Compound; Space group; System; Method; Remark; Result
La3AuAl3; C2/m; V_La[0] (next to 6 Al, 2 Au and 3 La), cell size N_atoms = 42; v2-sregTM; -; density of states within about 0.4 eV of the Fermi level 0.683 states/eV per atom
Ni10Sn3; P63/m; Sb_Sn, 1 out of 6; LDA; -; density of states within about 0.4 eV of the Fermi level 1.185 states/eV per atom
ZrFe4Al8; I4/mmm; Fe_Al[0] (12-fold site), cell size N_atoms = 26; HISS; -; "density of states within about 0.4 eV of the Fermi level 0.276 states/eV per atom; spin polarisation near the Fermi level -16.17 %; net spin moment of the cell 20.28 μB; largest spin moment on one atom 2.995 μB"
Hf5CuSb3; P63/mcm; -; HSE06; -; density of states within about 0.4 eV of the Fermi level 0.428 states/eV per atom
Mo6IrPt; Pm-3; -; r²SCAN; -; density of states within about 0.4 eV of the Fermi level 1.048 states/eV per atom
Pt3Ag5; R-3m; H_i[0], cell size N_atoms = 32; vdW-DF2; -; density of states within about 0.4 eV of the Fermi level 0.383 states/eV per atom
NbFe2Pd; P4/mmm; neutral Nb-on-Fe antisite, 32-atom cell; PBEsol; -; "density of states within about 0.4 eV of the Fermi level 0.937 states/eV per atom; spin polarisation near the Fermi level -38.55 %; net spin moment of the cell 18.36 μB; largest spin moment on one atom 1.753 μB"
hexagonal Pd2Ge; P-62m; Al substituting for Pd (4-fold site), 8.33% Al; LDA; -; density of states within about 0.4 eV of the Fermi level 0.296 states/eV per atom
L12 AuCu3; -; Hf_Au, 1 out of 8; PBEsol; -; density of states within about 0.4 eV of the Fermi level 0.339 states/eV per atom
ZrNb3V8; P3m1; Ta_V (site 2 of 4), 1 out of 24; HISS; -; density of states within about 0.4 eV of the Fermi level 0.803 states/eV per atom
Ca8As5Se; I-4; -; PBEsol; -; density of states within about 0.4 eV of the Fermi level 0.486 states/eV per atom
WCo4NiSi9; R3m; -; AM05; -; density of states within about 0.4 eV of the Fermi level 0.322 states/eV per atom
Ca2MgCu3As4; C222; Co_Cu (4-fold site), 1 out of 9; PBEsol; -; "density of states within about 0.4 eV of the Fermi level 0.277 states/eV per atom; spin polarisation near the Fermi level -40.39 %; net spin moment of the cell 1.761 μB; largest spin moment on one atom 1.278 μB"
Ta4Mo4Si4BC11; P3m1; -; r²SCAN; -; density of states within about 0.4 eV of the Fermi level 0.416 states/eV per atom
Mn3Fe4; R3m; Cr_Fe (site 3 of 4), 25% Cr doping; r²SCAN; "not the ground state; doubtful: the cells may be in different spin or electronic states, so their differences needn't come from the stated change"; "density of states within about 0.4 eV of the Fermi level 0.800 states/eV per atom; spin polarisation near the Fermi level -42.26 %; net spin moment of the cell 9.336 μB; largest spin moment on one atom 3.422 μB"
Ir3InAl2; P4/mmm; Ag_In, 1 out of 4; HLE17; -; density of states within about 0.4 eV of the Fermi level 0.283 states/eV per atom